First-principles data

Task: estimate the optPBE-vdW result for In<sub>3</sub>Al in Cmmm.
Answer: near-Fermi-level density of states (DOS, window half-width ≈ 0.2 eV) 0.461 states/eV per atom

Q: What does r2SCAN+rVV10 give for MgMnCo<sub>2</sub> in P4/mmm ((001) biaxial strain, ε = -2.25%)?
A: The near-Fermi-level density of states (DOS, window half-width ≈ 0.2 eV) is 0.757 states/eV per atom, the average v<sub>F</sub> is 2.608 10⁵ m/s, the spin polarisation near the Fermi level is 10.63 %, the maximum atom-resolved spin moment is 2.493 μ_B, the strain energy is 9.218 meV/atom and the half-trace of the in-plane stress tensor (compression negative) is -5.439 GPa.

Task: estimate the HSEsol result for In<sub>4</sub>NP<sub>3</sub> in R3m ((0001) biaxial strain, ε = +1%) (remark: doubtful: the average over energy may be far from the value at the Fermi level itself, and can even change the other way).
Answer: near-Fermi-level density of states (DOS, window half-width ≈ 0.2 eV) 0.031 states/eV per atom

Task: estimate the optB88-vdW result for SrMgZn<sub>2</sub>Ga<sub>2</sub> in P-3m1.
Answer: near-Fermi-level density of states (DOS, window half-width ≈ 0.2 eV) 0.390 states/eV per atom

Q: What does DFT (r2SCAN) give for tungsten diphosphide (WP<sub>2</sub>) in Cmc2<sub>1</sub> ((100) biaxial strain, ε = +2%)?
A: The near-Fermi-level density of states (DOS, window half-width ≈ 0.2 eV) is 0.160 states/eV per atom, the strain energy is 15.54 meV/atom and the half-trace of the in-plane stress tensor (compression negative) is 8.165 GPa.

Task: estimate the DFT (PBEsol) result for TiRh<sub>5</sub> in Cmmm.
Answer: near-Fermi-level density of states (DOS, window half-width ≈ 0.2 eV) 1.071 states/eV per atom, Hill shear modulus 149.2 GPa, E<sub>VRH</sub> 377.9 GPa, Poisson's ratio from the Hill-averaged bulk and shear moduli 0.266, longitudinal wave velocity of the polycrystalline aggregate 6.413 km s⁻¹ and aggregate shear-wave velocity V<sub>S</sub> 3.620 km s⁻¹

Task: estimate the hybrid DFT (HSE06) result for W6IrNi in Pm-3 (on the lattice of Nb6IrNi).
Answer: near-Fermi-level density of states (DOS, window half-width ≈ 0.2 eV) 0.943 states/eV per atom

Q: What does AM05 give for La<sub>2</sub>Pt<sub>2</sub>SbP in P3m1?
A: The near-Fermi-level density of states (DOS, window half-width ≈ 0.2 eV) is 0.418 states/eV per atom.

Task: estimate the DFT (PBEsol) result for Mn2GaGe in Fm-3m.
Answer: near-Fermi-level density of states (DOS, window half-width ≈ 0.2 eV) 0.851 states/eV per atom, average v<sub>F</sub> 3.269 10⁵ m/s, spin polarisation near the Fermi level -68.86 %, Hill shear modulus 53.02 GPa, E<sub>VRH</sub> 144.9 GPa and second-order elastic constant C<sub>11</sub> 230.3 GPa

Q: What does r2SCAN+SOC give for RhPtCu4 in P4/mmm?
A: The near-Fermi-level density of states (DOS, window half-width ≈ 0.2 eV) is 0.737 states/eV per atom.

Task: estimate the DFT (PBEsol) result for ScPt2Zn3 in P6/mmm (+0.5% biaxial strain in the (0001) plane).
Answer: near-Fermi-level density of states (DOS, window half-width ≈ 0.2 eV) 0.551 states/eV per atom, strain energy 0.645 meV/atom and half-trace of the in-plane stress tensor (compression negative) 1.213 GPa

Task: estimate the DFT (PBEsol) result for Mg<sub>2</sub>CdZnTe<sub>4</sub> in R3m.
Answer: near-Fermi-level density of states (DOS, window half-width ≈ 0.2 eV) 0.330 states/eV per atom

Task: estimate the AM05 result for SrAuIn<sub>2</sub>Ge in I4mm.
Answer: near-Fermi-level density of states (DOS, window half-width ≈ 0.2 eV) 0.268 states/eV per atom

Q: What does DFT (r2SCAN) give for FeCu<sub>2</sub>Ga<sub>4</sub> in I4/mmm ((100) biaxial strain, ε = -3%)?
A: The near-Fermi-level density of states (DOS, window half-width ≈ 0.2 eV) is 0.467 states/eV per atom and the half-trace of the in-plane stress tensor (compression negative) is -8.825 GPa.

Q: What does MS2 give for Y3PtAl3Sn2 in P-62m (on the lattice of Y3CoAl3Sn2)?
A: The near-Fermi-level density of states (DOS, window half-width ≈ 0.2 eV) is 0.475 states/eV per atom.

Task: estimate the SOGGA11 result for Ta2C in P-31m.
Answer: near-Fermi-level density of states (DOS, window half-width ≈ 0.2 eV) 0.353 states/eV per atom